[optB88-vdW//r²SCAN+rVV10] bare Mo(110), reaction MoO2Br2 → MoO2Br* + Br* at a full inhibitor layer of acetic acid (bound by AcOH → C2H3O* + O* + ½ H2; 3.9 per nm²), 1.54 nm² cell (remark: not checked against measurements): reaction energy before product desorption, relative to the separated reactants = -2.05 eV